At the RPBE//rev-vdW-DF2 level, the reaction C2H4* → 2 CH2* on Ni-terminated δ-Ni2Si(100) (axes b < a < c) (remark: not checked against measurements) shows a reaction energy (each species adsorbed separately) of 1.13 eV.